Simulation summary

Calculations on AlO<sub>5</sub>SSbZn<sub>2</sub> in P1, triclinic (constrained to the ScZn<sub>2</sub>SbSO<sub>5</sub> lattice) with r2SCAN meta-GGA (remark: without LO-TO splitting) yield a top zone-centre optical mode of 594 1/cm.

With HSE06 hybrid DFT, we obtain for AgGaGeS<sub>4</sub> in I-4, tetragonal (remark: without LO-TO splitting) a top zone-centre optical mode of 401 1/cm.

Calculations on BiCuOTe in P4/nmm, tetragonal with PET-MAD-S 1.6 (machine-learned potential) (remark: without LO-TO splitting) yield a top zone-centre optical mode of 382 1/cm.

Calculations on Nb<sub>3</sub>Ni<sub>2</sub>Ta in Amm2, orthorhombic ((100) in-plane biaxial strain of -0.8%) with DFT (PBEsol) (remark: without LO-TO splitting) yield a top zone-centre optical mode of 259 1/cm.

With DFT (PBEsol), we obtain for AsGa<sub>6</sub>P<sub>2</sub>Sb<sub>3</sub> in C2/m, monoclinic (remark: without LO-TO splitting) a top zone-centre optical mode of 265 1/cm.

Calculations on HfInNTi in P-3m1, trigonal with DFT (PBEsol) (remark: without LO-TO splitting) yield a top zone-centre optical mode of 571 1/cm.

With r²SCAN+D3(BJ)-ATM, we obtain for HfO<sub>6</sub>SiZn<sub>2</sub> in R3, rhombohedral (remark: without LO-TO splitting) a top zone-centre optical mode of 814 1/cm.

With DFT-LDA, we obtain for As<sub>4</sub>GeHg<sub>2</sub>Si in I-42m, tetragonal (remark: without LO-TO splitting) a top zone-centre optical mode of 364 1/cm.

With DFT (PBEsol), we obtain for C<sub>2</sub>CaN<sub>2</sub>Se<sub>2</sub> in C2/c, monoclinic (uniaxial strain ∥ [010]: +3.6%, transverse dimensions constant) (remark: without LO-TO splitting) a top zone-centre optical mode of 2015 1/cm.

Calculations on Ni<sub>4</sub>Sb<sub>4</sub>Ti<sub>2</sub>Zr in I-42m, tetragonal with DFT (PBEsol) (remark: without LO-TO splitting) yield a top zone-centre optical mode of 278 1/cm.

With r2SCAN meta-GGA, we obtain for CsLa<sub>2</sub>O<sub>4</sub>Rb in P-6m2, hexagonal (+3% biaxial strain parallel to (0001), zero out-of-plane strain) (remark: without LO-TO splitting) a top zone-centre optical mode of 406 1/cm.

With HSE06 hybrid DFT, we obtain for Mn<sub>6</sub>N in P-31m, trigonal (remark: without LO-TO splitting) a top zone-centre optical mode of 661 1/cm.

With MACE-MPA-0 (machine-learned potential), we obtain for GeSi8C in R3m (at 8 GPa) (remark: without LO-TO splitting) a top zone-centre optical mode of 680 1/cm.

With r2SCAN meta-GGA, we obtain for Ag<sub>2</sub>RhTi in I4/mmm, tetragonal (at a pressure of 4.5 GPa) (remark: without LO-TO splitting) a top zone-centre optical mode of 239 1/cm.

Calculations on As<sub>3</sub>In<sub>7</sub>N<sub>3</sub>Sb in Imm2, orthorhombic with PET-OMAD-S (machine-learned potential) (remark: without LO-TO splitting) yield a top zone-centre optical mode of 478 1/cm.

With HSE06 hybrid DFT, we obtain for Cd<sub>2</sub>RaSb<sub>2</sub> in P-3m1, trigonal (at a pressure of 2 GPa) (remark: without LO-TO splitting) a top zone-centre optical mode of 144 1/cm.

With r2SCAN meta-GGA, we obtain for BeSe<sub>2</sub>Te<sub>2</sub>Zn<sub>3</sub> in Pmm2, orthorhombic (remark: without LO-TO splitting) a top zone-centre optical mode of 476 1/cm.

With vdW-DF-cx, we obtain for Cl<sub>6</sub>Cu<sub>2</sub>InTl in R-3, rhombohedral (at a pressure of 2 GPa) (remark: doubtful: it relaxed to a cell whose proportions differ from the given one's by over 8%; without LO-TO splitting) a top zone-centre optical mode of 288 1/cm.

Calculations on Cd5OSe4 in I-4m2 with MACE-MPA-0+D3(BJ) (machine-learned potential) (remark: without LO-TO splitting) yield a top zone-centre optical mode of 321 1/cm.

With PET-OMAD-S (machine-learned potential), we obtain for Ba<sub>2</sub>O<sub>6</sub>RhV in Fm-3m, cubic (remark: without LO-TO splitting) a top zone-centre optical mode of 698 1/cm.

Calculations on NbCoMo4 in Cmmm with SevenNet-l3i5 (machine-learned potential) (remark: without LO-TO splitting) yield a top zone-centre optical mode of 228 1/cm.

With r2SCAN meta-GGA, we obtain for NbSi in Pnma, orthorhombic (remark: without LO-TO splitting) a top zone-centre optical mode of 442 1/cm.

With DFT (PBEsol), we obtain for CsLi<sub>2</sub>P in Pmmn, orthorhombic (remark: without LO-TO splitting) a top zone-centre optical mode of 471 1/cm.

With PET-MAD-S 1.6 (machine-learned potential), we obtain for AlGa<sub>2</sub>In<sub>3</sub>P<sub>6</sub> in P3m1, trigonal (remark: without LO-TO splitting) a top zone-centre optical mode of 442 1/cm.